Simulation summary

The reaction F* + H* → HF(g) (recombinative desorption) at two top atoms that face each other across a trough (Si-F and Ge-H) on otherwise H-covered Si(110) (1.25 nm² cell) was studied in transition-state theory on HSE06-D3(BJ)//r2SCAN+rVV10 with a ωB97M-V cluster correction (remark: r2SCAN+rVV10 missed its lab check on barriers; the products lie above the transition state; the saddle may be that of another motion), where its log10(k/s⁻¹) at 400 °C equals -8.1, its log10(k/s⁻¹) at 600 °C equals -3.1, its log10(k/s⁻¹) at 800 °C equals 0.1 and its log10(k/s⁻¹) at 1000 °C equals 2.2.
Within PBE0-D3(BJ)//ωB97X-D3(BJ), the gas-phase dissociative ionization e⁻ + SeH(hmds) → SeH⁺ + hmds + 2 e⁻ (hmds: bis(trimethylsilyl)amido) (remark: not checked against measurements) is found to have a minimum energy thermochemically required for the reaction at 0 K of 12.29 eV.
The reaction La-O + NH3 → La-NH2 + H-O of one molecule with one La-O bond in glassy La<sub>2</sub>Hf<sub>2</sub>O<sub>7</sub> (arithmetic mean across 3 typical bonds) was studied in r2SCAN+rVV10 (remark: this method missed its lab check on reaction energies; a learned potential made the glass; the search is unsure in glasses with a metal; at some sites the attacked bond doesn't fully break; at some sites it includes a lasting rearrangement of the glass; at some sites the energy may include a settling of the glass), where its net reaction energy E<sub>rxn</sub> (reference: molecule in vacuum and empty glass matrix, negative values favorable) equals 1.09 eV.
Within r2SCAN+rVV10 + harmonic transition-state theory on rescaled r2SCAN geometries and vibrations, S migration by the interstitial mechanism in WC (space group P-6m2) (at rest S takes a site of C and pushes that atom out, in the fastest direction, within the (001) plane) (remark: not checked against measurements; the small cell strains the saddle, raising its energy; a lower path may have been missed; most of the impurity would be trapped at vacancies, so a measured diffusivity would be lower) is found to have a log₁₀ D (D in m²/s) at 100 °C of -63.9, a log₁₀ D (D in m²/s) at 400 °C of -38.5, a log₁₀ D (D in m²/s) at 800 °C of -26.7, a diffusion E<sub>a</sub> (local Arrhenius slope, 400 °C) of 4.22 eV and a log10 D<sub>0</sub> (D<sub>0</sub> in m²/s, T = 400 °C) of -6.9.